First-principles data

Formula; System; Functional; Remark; LTC at room temperature with a 20 nm boundary MFP [W/m-K]; LTC at room temperature with a 100 nm boundary MFP [W/m-K]; LTC at room temperature with a 1000 nm boundary MFP [W/m-K]
zinc-blende SiC; fluorine interstitial defect, q = -1, defect density 1×10²⁰ cm⁻³, without phonon-carrier scattering; HSE06 (partly with r²SCAN force constants) + T-matrix and Boltzmann transport; "the same calculation in r2SCAN missed its lab check on dopants that give free carriers; the defect's scattering is probably a little low; may not be converged in the phonon mesh"; 32.0; 77.4; 161